Calculated properties

| compound | space group | theory | near-Fermi-level density of states (DOS, window half-width ≈ 0.4 eV) [states/eV per atom] |
|---|---|---|---|
| PtPdTe2Se2 | Pm | DFT-LDA | 0.393 |